Calculated properties

KVCl6 [No. 216]; r2SCAN; lattice constant a: 9.697 Å
Ca4N2Se [No. 63], Cl(Se) defect, 1/4 substitution; r2SCAN; lattice constant a: 3.715 Å; lattice constant b: 12.21 Å; lattice constant c: 12.25 Å; mean distance from the doped site to its 8 nearest neighbours: 3.109 Å; change in volume per atom: -0.009 %
double perovskite La2ZnTiO6, Sc(La) defect, 1/8 substitution; HSE06; lattice constant a: 5.500 Å; lattice constant b: 5.623 Å; lattice constant c: 9.581 Å; mean distance from the doped site to its 8 nearest neighbours: 2.422 Å; change in volume per atom: -1.517 %
Zr2PdAl, (110) film, about 11 Å thick; PBEsol; lattice constant a: 4.251 Å; lattice constant b: 8.018 Å; mean distance to the nearest neighbour: 2.834 Å; height between the outermost atoms: 8.524 Å
TiAgZn6 [No. 123]; r2SCAN; lattice constant a: 4.074 Å; lattice constant c: 7.085 Å
GaBAs2 [No. 156], N(As) defect (site 3 of 6), 1/24 substitution; r2SCAN; lattice constant a: 3.726 Å; lattice constant c: 18.11 Å; change in volume per atom: -0.327 %
InAl4P4Sb [No. 160]; r2SCAN; lattice constant a: 4.028 Å; lattice constant c: 49.43 Å
Hf3Co3Ga [Cmcm]; r2SCAN; lattice constant a: 3.954 Å; lattice constant b: 9.084 Å; lattice constant c: 12.05 Å